Calculated properties

wurtzite MgTe (P63mc), -1.2% (0001) biaxial strain
functional: PBEsol
lowest ω_opt(Γ) (< 0 if imaginary): 34.94 cm⁻¹
average ε_∞: 5.585
polarization-averaged long-wavelength refractive index: 2.363
n_e − n_o: 0.028